DFT results

* amorphous InGaZnO$_4$ quenched at 3 K/ps, Zn atom (neighbours O at 1.88, 1.91, 1.92 and 2.07 Å; nearest metal Zn at 2.89 Å; 2.64 Å from the defect) at an O vacancy (charge +1; the missing O was bonded to 1 In, 1 Ga and 2 Zn; nearest metals In at 1.7 Å, Ga at 2.0 Å, Zn at 2.3 Å, Zn at 2.6 Å and Ga at 3.5 Å): r2SCAN meta-GGA (remark: not checked against measurements; a learned potential made the glass; the isotropic part lacks core polarization; this form is never the stable one in HSE06) isotropic ⁶⁷Zn hyperfine coupling -7.5 MHz, principal ⁶⁷Zn hyperfine value (smallest in size) -6.5 MHz, principal ⁶⁷Zn hyperfine value (middle in size) -7.1 MHz, principal ⁶⁷Zn hyperfine value (largest in size) -8.8 MHz
* amorphous SiO$_2$ surface with an OH density of 4.1 nm⁻², etch step (*O)2Si(OH)2 + HF(g) + H2O(g) → (*O)SiF(OH)2 + *OH + H2O(g) (HF breaking the Si-O back bond, with H2O as the proton's relay), one Si at the site coordinated before the step to O at 1.60, 1.63, 1.64 and 1.64 Å, 1.45 nm² simulation cell: r2SCAN+rVV10 (remark: one patch of a glass that a learned potential made; one site of one small amorphous model; the surface is metastable, as it has a lower form) lower bound on the transition state's imaginary frequency 339 cm-1
* adsorbate reaction SiCH3* + H* ⟶ CH4* + Si* on the (0001) surface of ruthenium: harmonic transition-state theory on optB88-vdW//rev-vdW-DF2 (remark: the same calculation in rev-vdW-DF2 missed its lab check on barriers; only an estimate, as no saddle converged) log10 of the forward rate constant in s⁻¹ (200 °C, per site at unit coverages) -10.1, log10 of the forward rate constant in s⁻¹ (300 °C, per site at unit coverages) -6.0, log10 of the forward rate constant in s⁻¹ (400 °C, per site at unit coverages) -3.1, log10 of the backward rate constant in s⁻¹ (300 °C, per site at unit coverages) -1.3
* hydroxylated monoclinic HfO$_2$($\bar{1}$11) surface (2.3 terminal OH/nm², 2.3 bridging OH/nm²), Hf atom (in HfI2; bonded to 2 I, and to 3 O of the surface) of the adsorbed product of the step O-H* + O-HfI3* → (O)2HfI2* + HI (earlier: HfI4 binds at O-H and loses I as HI), coverage = 0.76/nm2: HSE06 ΔSCF on r2SCAN+rVV10 geometries (remark: not checked against measurements; the product may have lower forms; less sure for a transition metal in a compound) core-level Hf 4f7/2 binding-energy shift (relative to Hf bonded to 4 I in gaseous HfI4) -2.27 eV